We ran DFT (PBEsol) on orthorhombic InAl₃N₃P (Amm2) (remark: without LO-TO splitting) and found that its top zone-centre optical mode is 560 cm-1.